* LaRuFeSi2 (space group I-4m2), (100) surface, 6.2 Å film: DFT (PBEsol) specific surface energy 2.09 J/m²
* NiSbTe (space group P213), (001) surface, 9.4 Å film: MACE-MPA-0 (machine-learned potential) specific surface energy 0.38 J/m²
* TaNbMoMn(110) (space group P4mm), 6.6 Å film: DFT (r2SCAN) (remark: doubtful: the cells may be in different spin or electronic states, so their differences needn't come from the stated change) specific surface energy 2.48 J/m²
* CaRhSn2(001) (space group Cmcm), 7.5 Å film: SCAN+rVV10 (remark: doubtful: it includes the strain energy of another functional's geometry) specific surface energy 1.13 J/m²
* ordered AlAs0.5Sb0.5(010) (space group Pmc21), 21.7 Å film: DFT (r2SCAN) specific surface energy 0.62 J/m²
* Pt5Au(110) (space group P4/mmm), 5.9 Å film: PET-OMAD-S (machine-learned potential) specific surface energy 1.92 J/m²
* MnP-type VS(110), 5.5 Å film: DFT (r2SCAN) (remark: doubtful) specific surface energy 0.72 J/m²
* AuAsTe(110) (space group P21/c), 8.4 Å film: TM specific surface energy 0.53 J/m²
* TiSi2C3(010) (space group Imm2), 9.6 Å film: BLYP (remark: doubtful: it includes the strain energy of another functional's geometry) specific surface energy 2.13 J/m²
* ScZnIn (space group P63mc), (11-20) surface, 4.5 Å film: MACE-MPA-0 (machine-learned potential) specific surface energy 0.94 J/m²
* Mn2GeO4(010) (space group Pbam), 13.9 Å film: hybrid DFT (HSE06) (remark: not the ground state) specific surface energy 1.08 J/m²
* FeCoPdNi(110) (space group P4mm), 3.6 Å film: PET-OMat-S (machine-learned potential) specific surface energy 1.98 J/m²
* Ti4TaRu(010) (space group C2/m), 11.1 Å film: hybrid DFT (HSE06) (remark: doubtful: it includes the strain energy of another functional's geometry) specific surface energy 2.29 J/m²
* Cd3S2Se(010) (space group Fdd2), 6.3 Å film: hybrid DFT (HSE06) specific surface energy 0.38 J/m²
* MoRh3Zn2(101) (space group P4/mmm), 5.4 Å film: DFT (r2SCAN) specific surface energy 2.18 J/m²
* Nb4AgSnC2(11-20) (space group P-6m2), 6.3 Å film: HISS (remark: doubtful: it includes the strain energy of another functional's geometry) specific surface energy 2.26 J/m²